At the r²SCAN+rVV10 level, HSi(NMe2)3 on the clean Al(111) surface (not dissociated, surface concentration 0.91E14 cm-2) shows a change in surface work function due to the adsorbate of -0.73 eV.
According to rev-vdW-DF2, Ti(CH3)Cl3* on Ti-precovered Al-terminated γ-TiAl(110) (19.0 Ti per nm²) (1.37 nm² of surface per periodic cell) (remark: the surface itself rearranges; the layer rearranges into a lower form than its reference; an adsorbed state may be short-lived; it may split as it lands) has a ΔΦ (after minus before adsorption) of 0.12 eV and a highest harmonic vibrational frequency of the adsorbate of 2857 cm^-1.